Simulation summary

crystal & space group & case & functional & remark & result \\
\hline
amorphous InGaZnO4 & - & O atom (bonded to 1 Ga and 2 Zn; 3.26 Å from the defect) at an O vacancy (charge +2; the missing O was bonded to 1 Ga and 2 Zn; nearest metals Zn at 1.9 Å, Ga at 2.1 Å, Zn at 2.6 Å, Zn at 2.8 Å and Zn at 3.3 Å) & LAK on r2SCAN geometries & such values missed their lab check; a learned potential made the glass & ¹⁷O quadrupole coupling constant (C_Q) 4.38 MHz \\
alpha-quartz SiO2 & P3221 & Li on Si's site & DD-RSH-CAM & this charge state isn't settled & d_min(Li–O), q = +3 1.93 angstrom; off-center displacement of Li (charge state +3) 2.43 angstrom; d_min(Li–O), q = +2 1.72 angstrom; off-center displacement of Li (charge state +2) 2.14 angstrom; d_min(Li–O), q = 0 1.72 angstrom; off-center displacement of Li (charge state 0) 1.31 angstrom \\
AlF on the (0001) surface of ruthenium & - & - & optB88-vdW//rev-vdW-DF2 & the same calculation in rev-vdW-DF2 missed its lab check & adsorption energy ΔE_ads (exothermic negative) -2.84 eV; reaction energy of formation from solid aluminum, gaseous HF and gaseous H₂ -2.99 eV \\
Cl-terminated m-HfO₂(1̄11) (9.2 Cl nm⁻²) & - & ligand transfer Cl* + BBr3 → Br* + BClBr2, which hands Br to a top Hf atom (originally bonded to 4 O and 3 Cl), 1.31 nm² cell & r2SCAN+rVV10 & a far lower form of the product probably exists; includes the strain of a crowded layer & length of the newly formed Br-Hf bond in the product 2.69 angstrom \\
Si & - & Mg_Si, charge -2, no free-carrier scattering, 1e20 defects/cm³ & r2SCAN + T-matrix and Boltzmann transport & this method missed its lab check on dopants that give free carriers & average phonon-defect scattering rate at 1 THz due to the mass difference only 0.00048 ns⁻¹; average phonon-defect scattering rate at 1.5 THz due to the mass difference only 0.0025 ns⁻¹; average phonon-defect scattering rate at 2 THz due to the mass difference only 0.0088 ns⁻¹; average phonon-defect scattering rate at 3 THz due to the mass difference only 0.067 ns⁻¹; average phonon-defect scattering rate at 4 THz due to the mass difference only 0.45 ns⁻¹; average phonon-defect scattering rate at 6 THz due to the mass difference only 1.1 ns⁻¹ \\